Simulation summary

r²SCAN+rVV10 gives Sr3AsN [C2/m] an electron effective mass of 0.19 electron masses.
r²SCAN+U+rVV10 gives TlAgCoBr4 [I-4] an electron effective mass of 27.00 electron masses.
DFT-r2SCAN gives KGaSn2F8 [P-1] an electron effective mass of 0.94 electron masses.
DFT-r2SCAN predicts that AcSnF7 [P21] has an electron effective mass of 0.73 electron masses.
r²SCAN+U predicts that rhodonite (manganese metasilicate) [P-1] has an electron effective mass of 0.45 electron masses.
r²SCAN+U+rVV10 predicts that Cs3Na3MnCl8 [R-3m] has an electron effective mass of 0.49 electron masses.
r²SCAN+rVV10 predicts that Rb2PmYSe4 [P2/m] has an electron effective mass of 0.55 electron masses.
r²SCAN+U predicts that Mn2Si4O11 [P-1] has an electron effective mass of 11.00 electron masses.